The (010) surface of TiIr5 (Cmmm) (11.6 Å film) was studied in r2SCAN+SOC, where its vacuum work function equals 5.07 eV.